Simulation summary

formula & symmetry & theory & result \\
\hline
Mn4Nb5P4 & I4/m, #87 & r²SCAN & Nb 4d PDOS per atom integrated over occupied states 4.4; mean energy of the filled niobium 4d states measured from the Fermi level -3.05 eV; Mn 3d PDOS per atom integrated over occupied states 5.9; mean energy of the filled manganese 3d states measured from the Fermi level -2.53 eV; P 3p PDOS per atom integrated over occupied states 3.6; mean energy of the filled phosphorus 3p states measured from the Fermi level -5.44 eV \\
Sn7Rh2La3 & Cmmm, #65 & r²SCAN & Sn 5s PDOS per atom integrated over occupied states 1.4; mean energy of the filled tin 5s states measured from the Fermi level -7.41 eV; Sn 5p PDOS per atom integrated over occupied states 2.6; mean energy of the filled tin 5p states measured from the Fermi level -2.69 eV \\
AgSrTe2Se4 & I-42m, #121 & r²SCAN+rVV10 & Se 4p PDOS per atom integrated over occupied states 4.7; mean energy of the filled selenium 4p states measured from the Fermi level -2.79 eV \\
SnGe2Se2S & Cmc21, #36 & r²SCAN+rVV10 & Se 4p PDOS per atom integrated over occupied states 4.4; normalized first moment of the occupied Se 4p projected density of states about the VBM -2.83 eV; S 3p PDOS per atom integrated over occupied states 4.5; normalized first moment of the occupied S 3p projected density of states about the VBM -3.21 eV \\